AuSb₂As₂ (C2/m, No. 12) / r2SCAN+rVV10 / bandgap calculated with spin–orbit coupling (SOC): 0.00 eV
Sn₃FeLa (I4mm, No. 107) / DFT (r2SCAN) / bandgap calculated with spin–orbit coupling (SOC): 0.00 eV
ZrMgSb₂ (P3̄m1, No. 164) / hybrid DFT (HSE06) / bandgap calculated with spin–orbit coupling (SOC): 0.00 eV
InPd₂Te₃ (P3̄m1, No. 164) / hybrid DFT (HSE06) / bandgap calculated with spin–orbit coupling (SOC): 0.00 eV
Ag5InTe6 (C2/m) / hybrid DFT (HSE06) / bandgap calculated with spin–orbit coupling (SOC): 0.00 eV
Y₈Te₄Se₃S (R3̄m, No. 166) / r2SCAN+rVV10 / bandgap calculated with spin–orbit coupling (SOC): 0.00 eV
GaCuHf (P6₃mc, No. 186) / DFT (r2SCAN) / bandgap calculated with spin–orbit coupling (SOC): 0.00 eV
Bi₃InAu₄Ba₂ (P4̄m2, No. 115) / r2SCAN+rVV10 / bandgap calculated with spin–orbit coupling (SOC): 0.00 eV
Rh₂PdTe₆ (C2/m, No. 12) / hybrid DFT (HSE06) / bandgap calculated with spin–orbit coupling (SOC): 0.00 eV
Al₃Zn₂NiHf₃ (P6̄2m, No. 189) / DFT (r2SCAN) / bandgap calculated with spin–orbit coupling (SOC): 0.00 eV
Y2MnIr3 (R-3m) / DFT (r2SCAN) / bandgap calculated with spin–orbit coupling (SOC): 0.00 eV
V6Ru5Pt (Cmmm) / DFT (r2SCAN) / bandgap calculated with spin–orbit coupling (SOC): 0.00 eV
SnPd₅Mn₂ (Pbam, No. 55) / DFT (r2SCAN) / bandgap calculated with spin–orbit coupling (SOC): 0.00 eV
ScBiS₂ (P3m1, No. 156) / hybrid DFT (HSE06) / bandgap calculated with spin–orbit coupling (SOC): 0.00 eV
InBi₃Te₄ (Pm, No. 6) / r2SCAN+rVV10 / bandgap calculated with spin–orbit coupling (SOC): 0.00 eV
TaHSe (P3̄m1, No. 164) / hybrid DFT (HSE06) / bandgap calculated with spin–orbit coupling (SOC): 0.00 eV
Ti3TaN2 (Cmcm) / DFT (r2SCAN) / bandgap calculated with spin–orbit coupling (SOC): 0.00 eV
Na4Y3AsS8 (R-3m) / hybrid DFT (HSE06) / bandgap calculated with spin–orbit coupling (SOC): 2.72 eV
SnPd₂Mg₈ (C2/m, No. 12) / DFT (r2SCAN) / bandgap calculated with spin–orbit coupling (SOC): 0.00 eV
Sn₂Co₂Hf₇ (Imm2, No. 44) / DFT (r2SCAN) / bandgap calculated with spin–orbit coupling (SOC): 0.00 eV
La6SnGe2 (Immm) / DFT (r2SCAN) / bandgap calculated with spin–orbit coupling (SOC): 0.00 eV
Pt₅Ni₇ (Pmmm, No. 47) / DFT (r2SCAN) / bandgap calculated with spin–orbit coupling (SOC): 0.00 eV
BiAg₂AsTe₄ (P2/m, No. 10) / r2SCAN+rVV10 / bandgap calculated with spin–orbit coupling (SOC): 0.00 eV
Au₄PdMg₂ (I4/mmm, No. 139) / DFT (r2SCAN) / bandgap calculated with spin–orbit coupling (SOC): 0.00 eV
titanium(II) telluride (I4₁md, No. 109) / hybrid DFT (HSE06) / bandgap calculated with spin–orbit coupling (SOC): 0.00 eV
U2Re3Si5 (P4/mnc) / DFT (r2SCAN) / bandgap calculated with spin–orbit coupling (SOC): 0.00 eV
RbHgSb (P63/mmc) / hybrid DFT (HSE06) / bandgap calculated with spin–orbit coupling (SOC): 0.31 eV
Au₇Sr₂Sb (P4̄m2, No. 115) / hybrid DFT (HSE06) / bandgap calculated with spin–orbit coupling (SOC): 0.00 eV
RuTaAs (Pnma, No. 62) / hybrid DFT (HSE06) / bandgap calculated with spin–orbit coupling (SOC): 0.00 eV
BiRhAs (P2₁/c, No. 14) / DFT (r2SCAN) / bandgap calculated with spin–orbit coupling (SOC): 0.00 eV
Zn₅Rh₆Hf (Cmmm, No. 65) / DFT (r2SCAN) / bandgap calculated with spin–orbit coupling (SOC): 0.00 eV
GaAu₂Sc₃ (P4/mmm, No. 123) / DFT (r2SCAN) / bandgap calculated with spin–orbit coupling (SOC): 0.00 eV